DFT results

gaseous SiH2Cl2, name: dichlorosilane (DCS) by ωB97M-V//ωB97X-D3(BJ) => Cl(3p) character of the hole left by vertical ionisation 63 %, H(1s) character of the hole left by vertical ionisation 32 %, RMS radius of the orbital vacated by vertical ionization 2.0 angstrom
neutral Mo atom interacting with a neutral Te atom in vacuum, pair potential normalized to the Coulomb repulsion of the bare nuclei, lowest electronic state obtained by scalar-relativistic r2SCAN (remark: not checked against measurements) => V(r)/[Z₁Z₂e²/(4πε₀r)] at a separation of 1.4 Å 0.00232, V(r)/[Z₁Z₂e²/(4πε₀r)] at a separation of 1.5 Å 0.00166, V(r)/[Z₁Z₂e²/(4πε₀r)] at a separation of 1.6 Å 0.00112, V(r)/[Z₁Z₂e²/(4πε₀r)] at a separation of 1.8 Å 0.000444, V(r)/[Z₁Z₂e²/(4πε₀r)] at a separation of 2 Å 7.45e-05, V(r)/[Z₁Z₂e²/(4πε₀r)] at a separation of 2.2 Å -0.000109
O vacancy near the interface of monoclinic-phase HfO2(001) on an amorphous SiO2 layer, 2.5 Å into the monoclinic HfO2 from interface 1, total charge +1, reaction: H in the O vacancy → the vacancy + H on a nearby anion by HSE (remark: one path at one site in one model; not checked against measurements) => forward activation energy 3.04 eV, activation energy of the reverse reaction 0.86 eV, reaction energy, ΔE 2.18 eV
oxygen-vacancy–nitrogen complex near the interface of an amorphous Al2O3 film on amorphous InGa3Zn2O8, in the amorphous InGa3Zn2O8, 1.1 Å away from interface 1 by HSE (remark: one site in one model) => spin-only total magnetic moment of the supercell, charge state -1 0.00 μB, shortest bond length of the N atom, to Ga, charge state -1 1.891 angstrom, IAO charge on the nitrogen atom (q = -1) -0.92 e
Sb_S in free-standing monolayer 2H-WS2 by dielectric-dependent range-separated hybrid r2SCAN (remark: such values missed their lab check) => (1+/0) thermodynamic transition level above the valence band edge 0.22 eV, (1+/0) thermodynamic transition level below the conduction band edge 2.71 eV, ε(+1/0) vs. vacuum -6.21 eV, (0/1-) thermodynamic transition level above the valence band edge 1.22 eV, (0/1-) thermodynamic transition level below the conduction band edge 1.71 eV, ε(0/-1) vs. vacuum -5.21 eV
a-InGaZnO4 functionalized with OH at 6.9 groups/nm², Cl atom (bonded to Si, and to In of the surface) of intact adsorbed Si2Cl6, coverage 0.86 × 10¹⁴ cm⁻² by PBEsol ΔSCF on r2SCAN+rVV10 geometries (remark: its lab check passed, but had no case like this; one small patch, and a learned potential made the glass; the surface is metastable, as it has a lower form; at best metastable, as a reacted form is lower; a bond of the surface opens) => Cl 2p3/2 XPS binding energy referred to the vacuum level of the surface before adsorption and calibrated to a single measured peak 204.54 eV
gaseous trimethylgallium (GaMe3), C atom (bonded to 3 H and Ga; one of 3 alike), isolated molecular species by r2SCAN+rVV10 => C–H bond length 1.09 angstrom, C–Ga bond length 1.96 angstrom
polar Pca2₁ phase of Hf0.5Zr0.5O2 with 6.25 cat.% Gd and compensating vacancies on 1.56% of O sites, (001) layer under equibiaxial strain of +3%, one Hf15Zr15Gd2O63 special quasi-random cell, domain-wall-free switching through Pbcm with oxygen displaced across the cation layers by r2SCAN+rVV10 => average anion displacement relative to the cations 0.767 angstrom, anion effective charge Z_eff averaged over its displacement -2.10 e
amorphous SiO2 with 4.1 OH per nm², reaction Ru(tmm)(CO)3 → Ru(tmm)(CO)2* + CO (Ru(tmm)(CO)3 = tricarbonyl(trimethylenemethane)ruthenium) at a full inhibitor layer of benzotriazole (bound by benzotriazole + OH* → C6H4N3* + H2O; 2.1 per nm²), 1.45 nm² cell, gas at 10 Pa by transition-state theory on rev-vdW-DF2//r2SCAN+rVV10 (remark: not checked against measurements; an unconfirmed saddle; one patch of a glass that a learned potential made; the slab has a lower form; with estimated vibrations) => base-10 logarithm of the unimolecular rate constant from the adsorbed state in s⁻¹ at 250 °C -9.3
bare Si(111), with adatoms and rest atoms (2×2), etch step Cl2(g) → 2 Cl (each on 1 Si) (Cl2 breaking its Cl-Cl bond), 1.54 nm² cell by r2SCAN+rVV10 (remark: not checked against measurements; no saddle was found) => reaction barrier with respect to the path's starting point 0.00 eV
amorphous In-Ga-Zn-O (In:Ga:Zn = 3:1:2), Zn atom (bonded to 5 O; 3.71 Å from the defect) at an O vacancy holding two H (charge +2; as one H on metal and a hydroxyl; the missing O was bonded to 2 In, 1 Ga and 1 Zn; nearest metals In at 2.0 Å, In at 2.2 Å, Ga at 2.2 Å, Zn at 2.9 Å and Ga at 3.4 Å) by LAK on r2SCAN geometries (remark: such values missed their lab check; a learned potential made the glass) => ⁶⁷Zn quadrupolar coupling constant C_Q 15.4 MHz
gas-phase dissociative ionization e⁻ + SnMe2I2 → SnMeI2 + CH3⁺ + 2 e⁻ by PBE0-D3(BJ)//ωB97X-D3(BJ) (remark: not checked against measurements) => thermodynamic energy threshold E_thr at 0 K 12.67 eV
hydroxylated (-111) surface of monoclinic HfO2 with 2.3 terminal OH/nm² and 2.3 bridging OH/nm², band of the bend of OH bonded to two Hf (the 2nd highest in wavenumber of 5 such; one mode per cell) at the reacting site after the step O-H* + HfCl4 → O-HfCl3* + HCl, 1.3 nm² supercell by rev-vdW-DF2 (remark: not checked against measurements; the product may have lower forms) => out-of-plane IR intensity per cell 14 km/mol
substitutional S on the Al site at the Σ5(210)[001] symmetric tilt grain boundary of CsCl-type NiAl, with 5.45 solute atoms per square nanometre by LAK + Landauer transport (remark: the same calculation in r2SCAN missed its lab check on pure metals' clean boundaries; may not be converged) => RA_doped − RA_clean 0.176 fΩ m², resistance–area product (RA) 1.03 fΩ m², mean electron reflectivity 51.0 %, conductance per area from the Landauer formula 0.4968 ×10¹⁵ S/m²
Ru(CH3C(CH)CHC(CH2)CH3)(EtCp) adsorbed on Ru(10-15) by rev-vdW-DF2 => minimum Ru-Ru bond length between adsorbate and surface 2.54 angstrom, closest C(ads)–Ru(surf) contact 2.02 angstrom, maximum C-C bond length within the adsorbate 1.53 angstrom, longest intra-adsorbate Ru-C bond length 2.50 angstrom, r(Ru–H) within the adsorbate 1.97 angstrom
Mo(110) under a methylated silica monolayer that faces it with 4 metal-bound oxygens per Si8O12 cell, model low-k dielectric by rev-vdW-DF2 (remark: not checked against measurements; an idealized interface) => energy gained as the hydroxylated monolayer bonds to the metal and releases H2 (positive if favorable) 1.083 J/m²
GeH(NH2)2 → GeH(NH2) + NH2 (gas phase) by r2SCAN-D4//ωB97X-D3(BJ) (remark: not checked against measurements) => energy required to break the bond at T = 0 K 1.89 eV
substitutional N on the O site in amorphous In-Zn-O (In:Zn = 1:1), O site with d(O–Zn) = 1.96 Å and d(O–In) = 2.02, 2.14 Å in the defect-free cell by HISS (remark: a learned potential made the glass; not checked against measurements, and a related check on crystals missed; a single hole may be bound too weakly; one site in one model) => effective correlation energy U 0.71 eV
the reaction 13/3 [Al(CH3)2Cl]2(g) + TiI4(g) → Al3Ti(s) + 13/3 Al(CH3)Cl2(g) + 4/3 AlI3(g) + 13 CH3(g) by CCSD(T) with measured sublimation enthalpies and rev-vdW-DF2's formation energy of the solid => change in enthalpy on reaction, ΔH, at 298 K 27.07 eV
amorphous Si3N4 with 4.3 NH2 and 4.3 NH per nm², reaction N-H* + Ru(EtCp)2 → N-Ru(EtCp)* + EtCpH (Ru(EtCp)2 = bis(ethylcyclopentadienyl)ruthenium) at a full inhibitor layer of trichloro(propyl)silane (bound by Si(nPr)Cl3 + H* → SiC3H7Cl2* + HCl; 2.6 per nm²), 1.16 nm² cell by r2SCAN+rVV10 (remark: not checked against measurements; its edge-sharing tetrahedra may be unusually reactive; one patch of a glass that a learned potential made; the slab has a lower form) => reaction energy with the products still adsorbed, referenced to the separated reactants 2.15 eV, reaction energy including product desorption, relative to the separated reactants 2.32 eV
Si-Si bond cleavage in Si(SiH3)3-SiH3 (a cluster model of silicon) by HF2⁻ in aqueous solution, plus 3 explicit H2O, etchant conc. 1 M, proceeding associatively by ωB97M-V/SMD//B3LYP-D4 (remark: this method missed its lab check) => electronic energy change on forming the reactant complex from the isolated reactants -21.4 kJ mol⁻¹, TS1 electronic energy relative to infinitely separated reactants (Si-F bond forming, 2 H transfers) 14.5 kJ mol⁻¹, relative electronic energy of the adduct intermediate (separated reactants set to zero) 12.8 kJ mol⁻¹, electronic energy of the second transition state relative to the separated reactants (Si-Si breaks and H transfer) 75.7 kJ/mol, electronic energy of the exit-channel complex relative to the separated-reactant asymptote -87.3 kJ mol⁻¹
surface dissociation step CO(ad) → C(ad) + O(ad) on CoSi(100), Co/Si termination by rev-vdW-DF2 (remark: this method missed its lab check) => transition-state energy relative to the adsorbed reactant 2.74 eV, TS energy vs. gas-phase reactant 0.65 eV
zinc blende GaN with Mg on 4.17% of the cation sites and Ti on 4.17% of the cation sites, stress-free, one quasi-random Ga44Mg2Ti2N48 cell by r2SCAN+rVV10 => unit-cell volume per cation site 22.81 Å³
dissociative attachment process e + SiF3(NiPr2) → F + SiF2(NiPr2)⁻ in the gas phase by ωB97M-V//ωB97X-D3(BJ) (remark: not checked against measurements) => thermodynamic energy threshold E_thr at 0 K 5.17 eV